HSE06 ΔSCF on r2SCAN+rVV10 geometries gives an O atom (in C2H7HfO3Zn; bonded to H and Hf; accepting an H bond from O) of the adsorbed product of the step Hf-O-H* + ZnEt2 → Hf-O-ZnEt* + C2H6 (earlier: HfCl4 binds at O-H and loses Cl as HCl, then H2O replaces the grafted group's Cl with OH, releasing HCl (three times)) on α-cristobalite SiO2 (101) with silanol number αOH = 4.9 nm⁻² (single silanols) (coverage 0.61 per nm²) (remark: its lab check passed, but had no case like this; the product may have lower forms) an O 1s binding energy (referenced to the vacuum level of the adsorbate-free surface, calibrated to one measured line) of 537.71 eV and a ΔBE(O 1s) vs. the substrate peak of -0.24 eV.